According to harmonic transition-state theory on RPBE//rev-vdW-DF2, the reaction MoH2(EtCp)2* + H* → MoH2(EtCp)* + EtCpH* on Mo(110) (EtCpH: 1-ethylcyclopentadiene) (remark: a much lower path may exist; only an estimate, as no saddle converged) has a log10 of the forward rate coefficient in s⁻¹ per surface site at 200 °C, for unit coverages of the reactants of -12.8, a log10 of the forward rate coefficient in s⁻¹ per surface site at 300 °C, for unit coverages of the reactants of -8.2, a log10 of the forward rate coefficient in s⁻¹ per surface site at 400 °C, for unit coverages of the reactants of -5.0 and a log₁₀(k_−1/s⁻¹), reverse step, per site with θ = 1 for each reacting adsorbate, T = 300 °C of -5.8.
According to harmonic transition-state theory on RPBE//rev-vdW-DF2, the reaction CNH* → NH* + C* on Al-terminated Al3Ta(110) has a log10 k_fwd (s⁻¹) at 200 °C of 3.5, a log10 k_fwd (s⁻¹) at 300 °C of 5.1, a log10 k_fwd (s⁻¹) at 400 °C of 6.2 and a log₁₀(k_−1/s⁻¹), reverse step, per site with θ = 1 for each reacting adsorbate, T = 300 °C of 1.4.
According to harmonic transition-state theory on r2SCAN+rVV10//rev-vdW-DF2, the reaction CCCC(C)O* → CCCCC* + O* on Al-terminated θ-CuAl2(001) (remark: the same calculation in rev-vdW-DF2 missed its lab check on barriers; the surface itself rearranges) has a log10 k_fwd (s⁻¹) at 200 °C of 5.5, a log10 k_fwd (s⁻¹) at 300 °C of 6.9, a log10 k_fwd (s⁻¹) at 400 °C of 7.9 and a log₁₀(k_−1/s⁻¹), reverse step, per site with θ = 1 for each reacting adsorbate, T = 300 °C of -7.7.
According to harmonic transition-state theory on r2SCAN+rVV10//rev-vdW-DF2, the reaction CHC* + O* → C2* + OH* on Rh(211) (remark: the same calculation in rev-vdW-DF2 missed its lab check on barriers; the slab's lower magnetic state isn't used) has a log10 of the forward rate coefficient in s⁻¹ per surface site at 200 °C, for unit coverages of the reactants of -7.9, a log10 of the forward rate coefficient in s⁻¹ per surface site at 300 °C, for unit coverages of the reactants of -4.2, a log10 of the forward rate coefficient in s⁻¹ per surface site at 400 °C, for unit coverages of the reactants of -1.5 and a log₁₀(k_−1/s⁻¹), reverse step, per site with θ = 1 for each reacting adsorbate, T = 300 °C of -2.9.
At the harmonic transition-state theory on r2SCAN+rVV10//rev-vdW-DF2 level, CH3CHCH2_ad → CH3CHCH_ad + H_ad on δ-Ni2Si (100) (Ni-terminated, axes b < a < c) (remark: the same calculation in rev-vdW-DF2 missed its lab check on barriers) shows a log10 k_fwd (s⁻¹) at 200 °C of 4.6, a log10 k_fwd (s⁻¹) at 300 °C of 6.0, a log10 k_fwd (s⁻¹) at 400 °C of 7.1, a log₁₀(k_−1/s⁻¹), reverse step, per site with θ = 1 for each reacting adsorbate, T = 300 °C of 8.9 and a log10 of the reactive sticking coefficient at 300 °C of 0.0.
According to harmonic transition-state theory on RPBE//rev-vdW-DF2, Si2H6* → 2 SiH3* on Si-precovered Ir(111) (7.8 Si/nm²) (lateral cell area: 1.03 nm²) (remark: the reactant is unbound in this method, so this means little) has a log10 k_fwd (s⁻¹) at 200 °C of 1.7, a log10 k_fwd (s⁻¹) at 300 °C of 3.3 and a log10 k_fwd (s⁻¹) at 400 °C of 4.4.
At the harmonic transition-state theory on rev-vdW-DF2 level, the elementary step NH3(ads) + Br(ads) → NH2(ads) + HBr(ads) on C54-TiSi2(111) with Si termination (remark: this method missed its lab check on barriers) shows a log10 of the forward rate coefficient in s⁻¹ per surface site at 200 °C, for unit coverages of the reactants of 2.2, a log10 of the forward rate coefficient in s⁻¹ per surface site at 300 °C, for unit coverages of the reactants of 4.0, a log10 of the forward rate coefficient in s⁻¹ per surface site at 400 °C, for unit coverages of the reactants of 5.3 and a log₁₀(k_−1/s⁻¹), reverse step, per site with θ = 1 for each reacting adsorbate, T = 300 °C of 9.7.
According to harmonic transition-state theory on optB88-vdW//rev-vdW-DF2, the reaction CCHCH(O)CCC* → CCCCHO* + CHC* on Ru(10-11) (remark: the same calculation in rev-vdW-DF2 missed its lab check on barriers) has a log10 k_fwd (s⁻¹) at 200 °C of 6.5, a log10 k_fwd (s⁻¹) at 300 °C of 7.7, a log10 k_fwd (s⁻¹) at 400 °C of 8.6 and a log₁₀(k_−1/s⁻¹), reverse step, per site with θ = 1 for each reacting adsorbate, T = 300 °C of 0.6.
At the harmonic transition-state theory on r2SCAN+rVV10//rev-vdW-DF2 level, cleavage of a bond to H in SiHOCH(CH2N(CH3)2)(CH3)* forming SiOCH(CH2N(CH3)2)(CH3)* and H* on nickel (111) (remark: the same calculation in rev-vdW-DF2 missed its lab check on barriers) shows a log10 k_fwd (s⁻¹) at 200 °C of 12.7, a log10 k_fwd (s⁻¹) at 300 °C of 12.8, a log10 k_fwd (s⁻¹) at 400 °C of 12.9 and a log₁₀(k_−1/s⁻¹), reverse step, per site with θ = 1 for each reacting adsorbate, T = 300 °C of 10.1.
At the harmonic transition-state theory on RPBE//rev-vdW-DF2 level, the reaction SiO* → O* + Si* on Si-terminated Mo5Si3(110) shows a log10 k_fwd (s⁻¹) at 200 °C of 9.6, a log10 k_fwd (s⁻¹) at 300 °C of 10.1, a log10 k_fwd (s⁻¹) at 400 °C of 10.6, a log₁₀(k_−1/s⁻¹), reverse step, per site with θ = 1 for each reacting adsorbate, T = 300 °C of 7.8 and a log10 of the reactive sticking coefficient at 300 °C of 0.0.
According to harmonic transition-state theory on optB88-vdW//rev-vdW-DF2, the surface reaction CH3CHOH_ads → CH2CHOH_ads + H_ads on single-crystal Co(0001) (remark: the same calculation in rev-vdW-DF2 missed its lab check on barriers) has a log10 k_fwd (s⁻¹) at 200 °C of 9.3, a log10 k_fwd (s⁻¹) at 300 °C of 10.0, a log10 k_fwd (s⁻¹) at 400 °C of 10.4 and a log₁₀(k_−1/s⁻¹), reverse step, per site with θ = 1 for each reacting adsorbate, T = 300 °C of 6.9.
At the harmonic transition-state theory on r2SCAN+rVV10//rev-vdW-DF2 level, the reaction Rh(CH3C(CH2)CH3)(CO)2* → Rh(CO)2* + CH3C(CH2)CH3* on Al/Rh-terminated RhAl(110) (remark: the same calculation in rev-vdW-DF2 missed its lab check on barriers) shows a log10 k_fwd (s⁻¹) at 200 °C of 7.2, a log10 k_fwd (s⁻¹) at 300 °C of 8.4, a log10 k_fwd (s⁻¹) at 400 °C of 9.3 and a log₁₀(k_−1/s⁻¹), reverse step, per site with θ = 1 for each reacting adsorbate, T = 300 °C of 9.2.
According to harmonic transition-state theory on r2SCAN+rVV10//rev-vdW-DF2, dissociation of cyclic CH(SiCl)CHCHCHCH* into (Cp)* + SiCl* on Si-terminated TaSi2(10-12) (remark: the same calculation in rev-vdW-DF2 missed its lab check on barriers) has a log10 k_fwd (s⁻¹) at 200 °C of 5.7, a log10 k_fwd (s⁻¹) at 300 °C of 7.2, a log10 k_fwd (s⁻¹) at 400 °C of 8.2 and a log₁₀(k_−1/s⁻¹), reverse step, per site with θ = 1 for each reacting adsorbate, T = 300 °C of 4.7.
At the harmonic transition-state theory on optB88-vdW//rev-vdW-DF2 level, the reaction C2H6* → 2 CH3* on Si-terminated hexagonal MoSi2(10-11) (remark: the same calculation in rev-vdW-DF2 missed its lab check on barriers; only an estimate, as no saddle converged) shows a log10 k_fwd (s⁻¹) at 200 °C of -12.1, a log10 k_fwd (s⁻¹) at 300 °C of -7.8, a log10 k_fwd (s⁻¹) at 400 °C of -4.8, a log₁₀(k_−1/s⁻¹), reverse step, per site with θ = 1 for each reacting adsorbate, T = 300 °C of -10.9 and a log10 of the reactive sticking coefficient at 300 °C of -19.2.
At the harmonic transition-state theory on rev-vdW-DF2 level, cleavage of hydrogen from surface-bound CH3O, with HCHO and H both staying adsorbed, on NbSi2(10-12) terminated by silicon (remark: this method missed its lab check on barriers) shows a log10 k_fwd (s⁻¹) at 200 °C of -2.7, a log10 k_fwd (s⁻¹) at 300 °C of -0.1 and a log10 k_fwd (s⁻¹) at 400 °C of 1.7.
According to harmonic transition-state theory on optB88-vdW//rev-vdW-DF2, the surface reaction BHF_ads → BF_ads + H_ads on single-crystal W(110) (remark: the same calculation in rev-vdW-DF2 missed its lab check on barriers) has a log10 k_fwd (s⁻¹) at 200 °C of 11.8, a log10 k_fwd (s⁻¹) at 300 °C of 12.0, a log10 k_fwd (s⁻¹) at 400 °C of 12.1 and a log₁₀(k_−1/s⁻¹), reverse step, per site with θ = 1 for each reacting adsorbate, T = 300 °C of 9.5.
At the harmonic transition-state theory on rev-vdW-DF2 level, the reaction Al(EtCp)I* → AlI* + (EtCp)* on Al/Ir-terminated IrAl(110) (remark: this method missed its lab check on barriers) shows a log10 k_fwd (s⁻¹) at 200 °C of 10.4, a log10 k_fwd (s⁻¹) at 300 °C of 10.9, a log10 k_fwd (s⁻¹) at 400 °C of 11.3 and a log₁₀(k_−1/s⁻¹), reverse step, per site with θ = 1 for each reacting adsorbate, T = 300 °C of 10.9.
According to harmonic transition-state theory on r2SCAN+rVV10//rev-vdW-DF2, the surface reaction Ti(N(CH3)2)(NH2)(ads) + H(ads) → Ti(NH2)(ads) + HN(CH3)2(ads) on N/Ti-terminated TiN(100) (remark: the same calculation in rev-vdW-DF2 missed its lab check on barriers; the saddle is only one stage's, and another may be higher; DFT didn't follow the whole path) has a log10 of the forward rate coefficient in s⁻¹ per surface site at 200 °C, for unit coverages of the reactants of -8.9, a log10 of the forward rate coefficient in s⁻¹ per surface site at 300 °C, for unit coverages of the reactants of -5.0, a log10 of the forward rate coefficient in s⁻¹ per surface site at 400 °C, for unit coverages of the reactants of -2.3 and a log₁₀(k_−1/s⁻¹), reverse step, per site with θ = 1 for each reacting adsorbate, T = 300 °C of 7.0.
At the harmonic transition-state theory on r2SCAN+rVV10//rev-vdW-DF2 level, the RhSi(011) surface process H2O* + I* → HI* + OH* (terminating layer Si, MnP-type crystal, axis order b < a < c) (remark: the same calculation in rev-vdW-DF2 missed its lab check on barriers; a lower minimum lies just before the saddle; the saddle is mainly another motion than the bond's breaking) shows a log10 of the forward rate coefficient in s⁻¹ per surface site at 200 °C, for unit coverages of the reactants of 8.0, a log10 of the forward rate coefficient in s⁻¹ per surface site at 300 °C, for unit coverages of the reactants of 8.7 and a log10 of the forward rate coefficient in s⁻¹ per surface site at 400 °C, for unit coverages of the reactants of 9.3.
According to harmonic transition-state theory on RPBE//rev-vdW-DF2, the reaction OSiO* → SiO* + O* on Al/Co-terminated CoAl(110) has a log10 k_fwd (s⁻¹) at 200 °C of 5.0, a log10 k_fwd (s⁻¹) at 300 °C of 6.4, a log10 k_fwd (s⁻¹) at 400 °C of 7.3 and a log₁₀(k_−1/s⁻¹), reverse step, per site with θ = 1 for each reacting adsorbate, T = 300 °C of 10.2.
According to harmonic transition-state theory on r2SCAN+rVV10//rev-vdW-DF2, the reaction Ti(cyclo[CCHCHCHCH])(Cp)* → Ti(Cp)* + cyclo[CCHCHCHCH]* on Al-terminated Al3Ti(110) (remark: the same calculation in rev-vdW-DF2 missed its lab check on barriers) has a log10 k_fwd (s⁻¹) at 200 °C of 7.6, a log10 k_fwd (s⁻¹) at 300 °C of 8.6, a log10 k_fwd (s⁻¹) at 400 °C of 9.3 and a log₁₀(k_−1/s⁻¹), reverse step, per site with θ = 1 for each reacting adsorbate, T = 300 °C of 10.2.
According to harmonic transition-state theory on optB88-vdW//rev-vdW-DF2, CHC* → CH* + C* on Al/Ni-terminated NiAl(110) (remark: the same calculation in rev-vdW-DF2 missed its lab check on barriers; the saddle has no imaginary mode on a rigid slab) has a log10 k_fwd (s⁻¹) at 200 °C of -2.1, a log10 k_fwd (s⁻¹) at 300 °C of 0.5, a log10 k_fwd (s⁻¹) at 400 °C of 2.3 and a log₁₀(k_−1/s⁻¹), reverse step, per site with θ = 1 for each reacting adsorbate, T = 300 °C of 3.2.
According to harmonic transition-state theory on RPBE//rev-vdW-DF2, the reaction CHNH* → CH* + NH* on Si-terminated IrSi(011) (axes b < a < c) has a log10 k_fwd (s⁻¹) at 200 °C of -5.5, a log10 k_fwd (s⁻¹) at 300 °C of -2.3, a log10 k_fwd (s⁻¹) at 400 °C of 0.0 and a log₁₀(k_−1/s⁻¹), reverse step, per site with θ = 1 for each reacting adsorbate, T = 300 °C of 11.3.